Ga5Al2As7 (space group Cm) by GGA-PBEsol → lattice parameter along the a axis 6.967 angstrom, b 4.022 angstrom, length of lattice vector c 23.09 angstrom
hexagonal ZrBeSi(112̄0) slab (space group P6₃/mmc), 7.4 Å thick layer by HSE (remark: doubtful: the k-points may have missed a band edge, or a crossing of bands) → theoretical minimum vertical band gap 0.269 eV
cubic TiNbCo₄ (space group F4̄3m) by GGA-PBE → density of electronic states g(E) within roughly 0.4 eV on either side of the Fermi level 1.523 states/eV per atom, spin polarization near the Fermi level -11.05 %, largest local magnetic moment (spin contribution) 0.425 μB
SnGe2 (space group P3m1) by WC (remark: doubtful: it includes the strain energy of another functional's geometry) → formation enthalpy 0.04 eV/atom
In4P3Sb (space group I-42m), neutral P vacancy (site 2 of 2), 32-atom cell, from the pure elements by GGA-PBEsol → E_form 2.17 eV
layered LiCoO₂(112̄0) slab (space group R3̄m), 4.3 Å thick layer by GGA-PBE → electron work function 4.44 eV [lab value: LiCoO2 (R-3m): work function = 4.36 eV (p-type)]
monoclinic Sb₂AsPO₁₀ (space group C2), Bi(Sb), site fraction 1/4 by LDA (remark: doubtful: it includes the strain energy of another functional's geometry) → substitutional energy 2.23 eV
monoclinic InSb₃Te₆ (space group Cm), freestanding sheet, 2 monolayers by PBE+D3(BJ) (remark: doubtful) → ionization potential 4.71 eV
hexagonal SiO₂ (space group P6₃22), Bi(Si), site fraction 1/12 by GGA-PBE → total magnetic moment per cell 1 μB, largest local magnetic moment (spin contribution) 0.156 μB
rhombohedral GeS (space group R3m), freestanding sheet, 3 monolayers by rev-vdW-DF2 → average nearest-neighbor distance 2.426 angstrom, vertical distance between the top and bottom atoms 10.66 angstrom, average spacing between adjacent layers 4.649 angstrom
HfSn3S4Se4 (space group Pm), sheet, 1 layer by PBE+D3(BJ) → formation enthalpy -0.59 eV/atom
Bi₂AsSbSe₃Te₃, freestanding sheet by r²SCAN (remark: doubtful) → directionally averaged hole effective mass (harmonic mean) 0.609 m_0
monoclinic ordered MoS₁.₂₅Te₀.₇₅ (space group Pm) by r²SCAN (remark: doubtful: it includes the strain energy of another functional's geometry) → formation enthalpy -0.65 eV/atom
trigonal ordered Sn₀.₅Ge₀.₂₅Si₀.₂₅ (space group P3m1), Sb(Si) (next to 4 Sn), site fraction 1/8 by LAK (remark: doubtful: it includes the strain energy of another functional's geometry) → substitutional energy 0.24 eV
tetragonal Cu₃Au₅ (space group I4/mmm), Au(Cu)⁰ (next to 8 Au and 4 Cu), 32-atom host supercell by GGA-PBEsol → density of electronic states g(E) within roughly 0.4 eV on either side of the Fermi level 0.286 states/eV per atom
monoclinic ordered Al₀.₅Ga₀.₅P (space group Cm) by GGA-PBEsol → mean separation ⟨d⟩ between aluminum and its 4 closest neighbors 2.363 angstrom
trigonal ordered Ta₀.₅Nb₀.₅N (space group P3m1), Mo(Ta) (site 3 of 3), dopant: Mo, 16.7% by r²SCAN → density of electronic states g(E) within roughly 0.4 eV on either side of the Fermi level 0.226 states/eV per atom
monoclinic ordered LaTa₀.₅Nb₀.₅O₄ (space group P2) by HSE06@PBE → theoretical maximum gap around the Fermi energy 5.524 eV, theoretical energy gap between occupied and unoccupied states 5.524 eV
monoclinic TaAsP (space group C2/m) by GGA-PBEsol → bulk modulus B 163 GPa
ZrNi4As2 (space group P42/mnm), (001) surface, 3.7 Å film by GGA-PBEsol → electron work function 4.62 eV
zincblende Sn₀.₅Ge₀.₅ by r²SCAN → bulk modulus B 55 GPa
Ni, Au(Ni), site fraction 1/27 by SevenNet-l3i5 (machine-learned potential) → substitutional energy 0.75 eV
monoclinic ordered Ge₀.₇₅Si₀.₂₅ (space group Cm), Va(Ge)⁰ (site 6 of 9), Ge-rich environment, 36 atoms per supercell by LDA (remark: doubtful: it includes the strain energy of another functional's geometry) → E_form 2.30 eV
trigonal SnSSe (space group P3̄m1), freestanding sheet, 2 monolayers by PBE+D3(BJ) (remark: doubtful) → electron affinity 5.54 eV
NbSiAs, (100)-oriented film, t ≈ 10 Å, outermost As atoms replaced with Sn by GGA-PBE → density of electronic states g(E) within roughly 0.2 eV on either side of the Fermi level 0.502 states/eV per atom
tetragonal ordered GaP₀.₇₅As₀.₂₅ (space group P4̄m2), Va(P)⁰ (site 2 of 2), 32-atom host supercell by GGA-PBE → average outward breathing displacement of the defect's nearest neighbours -0.121 angstrom, greatest distance moved by any host atom 0.133 angstrom
monoclinic ordered AlP₀.₅As₀.₅ (space group Cm), P(As)⁰, -3.6% biaxial strain in the (112̄0) plane (cubic {110}), 36-atom supercell, referenced to the pure elements by GGA-PBE (remark: doubtful: it includes the strain energy of another functional's geometry) → E_form -0.51 eV
orthorhombic ordered Hg₀.₅Zn₀.₅O(110) slab (space group Cmmm), 12.2 Å thick layer by GGA-PBE → surface energy σ 0.23 J m-2
orthorhombic ordered AgNaCl₁.₅Br₀.₅ (space group Pmm2), with +2.4% equibiaxial strain parallel to (001) in the ordered crystal's frame by LDA → theoretical maximum gap around the Fermi energy 1.821 eV, theoretical energy gap between occupied and unoccupied states 1.821 eV
orthorhombic VGeSn(010) slab (space group Fdd2), 6.7 Å thick layer by GGA-PBEsol (remark: doubtful) → magnetic moment per atom 0.28 μ_B/atom
tetragonal HfZrTiSiO₈ (space group I4̄m2) by MACE-MPA-0 (machine-learned potential) → formation enthalpy -3.31 eV/atom
monoclinic TaWS₂Se₂ (space group Pm), freestanding sheet, 2 monolayers by r2SCAN+rVV10 (remark: doubtful) → electron work function 5.69 eV